Task: estimate the ωB97X-D3(BJ) result for gaseous GeH2BrSiBr3.
Answer: dipole moment 1.52 D

Q: What does ωB97X-D3(BJ) give for gaseous Ru(OH)3F2?
A: The dipole moment is 1.25 D.

Q: What does ωB97X-D3(BJ) give for gaseous Mo(CH2CHCH2)3(CH3O)?
A: The dipole moment is 1.52 D.

Q: What does ωB97X-D3(BJ) give for gaseous InBrCl2?
A: The dipole moment is 0.47 D.